Cu5InTe (P4/mmm, #123) by MACE-MPA-0 (machine-learned potential) (remark: without LO-TO splitting) -> top optical phonon 186 cm-1